First-principles data

Crystal  System  Theory  Remark  Log10 of the uptake rate on nitrided Si over that on SiOCH (150 °C)
Si(100)-(2×1), with one NH2 and one H on each dimer, and every NH2 on the same side of the row versus methylated amorphous SiO2 (a model of SiOCH), with 2.8 Si-CH3 and 1.4 OH per nm²  initial uptake of tricarbonyl(2,3-dimethylbutadiene)ruthenium with no inhibitor, 10 Pa precursor partial pressure  transition-state theory on rev-vdW-DF2//r2SCAN+rVV10 (no better than guessing on published processes)  this method missed its lab check on sticking probabilities; first steps on ideal surfaces, not a film's selectivity; one patch of a glass that a learned potential made; the slab may have a lower form; this approach missed its lab check on selectivity; uptake on SiOCH may be too low  -4.0